At the r²SCAN molecular dynamics level, a recoiling Ga atom in gallium nitride (space group P6_3mc) (WZ, PKA coordinated by 4 N, 192 atoms, 0 K, recoil ≈3° off a bond axis and toward that neighbor, 3° to a PKA→bonded neighbor vector, 108° to c, impact parameter b = 0.1 Å for N 1.9 Å downrange) shows a max. KE of any other atom (E_PKA = 29.7 eV) of 12.2 eV.
According to HSE06 on r²SCAN geometries, interstitial O at the threading edge (a-type) dislocation in aluminum nitride (space group P6_3mc) (Burgers vector 1/3⟨11-20⟩, line along [0001], glide plane (1-100), core structure: 4 ring, one defect per 10.0 Å of line) (remark: the same calculation in r2SCAN missed its lab check in Si; the clean core has a lower form, which was corrected for; the core shifts or is rebuilt, so it depends on the defects' spacing) has a defect–dislocation interaction energy, attraction counted as positive, Fermi energy 0.5 eV above the valence band edge of 3.50 eV and a defect–dislocation interaction energy, attraction counted as positive, Fermi energy 3.72 eV above the valence band edge of 4.90 eV.
At the ωB97M-V//r²SCAN+rVV10 level, the reaction AsH2C(CH3)3(g) + CH3* → AsHC(CH3)3* + CH4(g) (exchange with a surface group; the molecule's H atom bonds to the surface group's C atom, and the rest of the molecule stays on the surface) at a surface Al atom on otherwise clean AlSb(110) (a neighbouring Sb bears H, 1.61 nm² cell) (remark: not checked against measurements) shows an activation energy from the adsorbed state of 1.50 eV, a ΔE‡ measured from the infinitely separated reactants of 0.18 eV and a reverse reaction barrier relative to the adsorbed product state of 1.28 eV.
According to B3LYP-D4/C-PCM with no outer waters, [Hf(C5H7NO4)(OH)2(H2O)2] in aqueous solution (distorted pentagonal bipyramidal, singlet, ligand bound by 1 amine N and 2 carboxyl O; ligand, in any protonation state: L-glutamate) has a harmonic wavenumber of the highest-frequency mode of 3843 cm-1.
At the DD-PBE0 on HSE06 geometries level, the complex formed by a substitutional indium atom and a substitutional gold atom in diamond cubic silicon (charge 0, spin 1, about C3v symmetry, nucleus: In with 3 Si at 2.54 Å and 1 Au at 2.75 Å, part of the defect, 2.75 Å from the atom with the most spin) (remark: the ground state is unsure; the isotropic part lacks core polarization) shows an isotropic hyperfine coupling constant a_iso for ¹¹⁵In of -50.6 MHz and a b(¹¹⁵In) (A∥ = a + 2b) of -4.50 MHz.
According to r2SCAN, the complex formed by interstitial hydrogen and silicon-site titanium in beta-silicon nitride (space group P6_3/m) (total spin moment of 1 μB in the 0 charge state and 0 μB in the -1 charge state, with a metastable structure in the 0 charge state) (remark: a lower electronic state was found; one vibration describes it poorly; such barriers missed their lab check, and real ones can be far lower) has a classical electron capture barrier at charge 0 from the configuration coordinate diagram of 0.00 eV.
At the LDA on PBEsol geometries level, randomly placed Cu atoms on Si sites in nickel disilicide (space group Fm-3m) (Si-site fraction 18%, overall site fraction 12.1/100) shows a Fermi-level DOS per atom of 0.31 states/(eV atom).
According to r²SCAN ΔSCF on r²SCAN+rVV10 geometries, an N atom (in C6H4N3; bonded to C and N, and to Hf of the surface) of reacted benzotriazole (split into C6H4N3 (on Hf) and H (on O)) on clean monoclinic HfO2(-111) surface (at a coverage of 0.76/nm²) (remark: its lab check passed, but had no case like this; other products may be lower) has a binding energy Eb of the nitrogen 1s level with respect to the vacuum level of the surface without adsorbates (calibrated to one measured line) of 404.41 eV.
According to PBEsol on HSE06 geometries, the complex formed by gallium-site calcium and gallium-site beryllium in monoclinic gallium oxide (charge -1, spin 1/2, on the Ga site with 4 O at a mean 1.84 Å and the Ga site with 6 O at a mean 2.00 Å, about C1 symmetry, nucleus: Ga with 4 O at 1.84 to 1.87 Å, 2.92 Å from the atom with the most spin) has an e²qQ/h for ⁶⁹Ga of 20.2 MHz and an atomic spin population (Voronoi partitioning) of -0.002 electrons.
According to r2SCAN, an In atom (bonded to 5 O; to 6 O without the defect; 3.42 Å from the defect) at interstitial H (charge -1; as a hydroxyl; nearest metals In at 2.5 Å, In at 2.7 Å, In at 2.8 Å, In at 2.9 Å and In at 2.9 Å) in In2O3 (amorphous) (remark: not checked against measurements; a learned potential made the glass; it may ionize in a larger cell; metals trap two of the electrons, and in HSE06 such forms are almost never as stable as charge +1; includes a lasting rearrangement of the glass; without the cell's charged background, about 0.2 eV higher per unit of positive charge; with the core hole its sign may differ) has an In 1s binding energy shift without final-state effects, relative to the In average in the defect-free film of 0.00 eV and an In 1s BE shift (initial state only, same atom, defective minus pristine) of -0.07 eV.
At the r2SCAN level, Sr-W co-doped m-HfO2 (P21/c), 6.25 cat% Sr and 6.25 cat% W (zero external stress, random alloy modelled by one Hf28Sr2W2O64 SQS) (remark: not checked against measurements) shows a min(apc, bpc, cpc) of 5.143 Å, an intermediate pseudocubic lattice constant of 5.205 Å and a longest cell edge in the pseudocubic setting of 5.319 Å.
According to HSE06-D3(BJ)//r²SCAN+rVV10, the reaction Ga(CH3)2* + H* → GaCH3* + CH4(g) (elimination from an adsorbed fragment; the group's CH3 leaves with the other site's H) at two bonded surface atoms (Ge-Ga(CH3)2 and Ge-H) on Si(110) (rest of the surface covered with H) (simulation cell of area 1.25 nm²) (remark: its k-points omit Γ, so the gap may be too wide) has a lowest unoccupied orbital energy of the slab on the vacuum scale after the step, once any gaseous product has left of -2.72 eV.
According to HSE06, the complex formed by zirconium-site tantalum and oxygen-site nitrogen in m-zirconia (lowest-energy structure taken separately for each charge) (remark: the pair may not be bound; the supercell may bias an open shell's anisotropy; not checked against measurements) has a strain derivative of the defect formation energy, dE_f/dε, for biaxial tension in the (001) plane, q = +3, EF at the VBM of 92 meV/% and a ∂E_form/∂ε for [100] uniaxial loading with free lateral relaxation, tensile strain positive, charge +3, Fermi energy at the VBM of 54 meV/%.
At the LAK on r²SCAN geometries level, an In atom (bonded to 6 O; to 5 O without the defect; 3.57 Å from the defect) at an O vacancy holding two H (charge 0; as two H on metals; the missing O was bonded to 1 In, 1 Ga and 1 Zn; nearest metals Ga at 1.7 Å, Zn at 2.1 Å, In at 2.2 Å, Zn at 3.4 Å and Ga at 3.5 Å) in amorphous mixed oxide of indium, gallium and zinc in the atomic proportions 2:1:2 (remark: such values missed their lab check, which had only other elements; a learned potential made the glass) shows a quadrupole coupling constant C_Q of ¹¹⁵In of 195 MHz.
At the r2SCAN level, hafnium-site platinum in HZO (space group P2_1) (atomically ordered alloy) shows a shortest Pt–O bond length, q = -4 of 2.02 Å and an off-centre displacement of the Pt atom at charge -4 of 1.26 Å.
At the ωB97M-V/SMD//B3LYP-D4 level, the aqueous cleavage of the Si-O bond of Si(CH3)2-O in the ring Si(CH3)2O(SiH2O) (a cluster model of a low-k organosilicate) by water (helped by H3PO4) (with 3 extra explicit water molecules and 1 M etchant, via an associative route) (remark: this method missed its lab check; a structure keeps a stray imaginary mode) shows a free energy of the product complex with respect to the isolated reactants at 25 °C of -77.0 kJ/mol.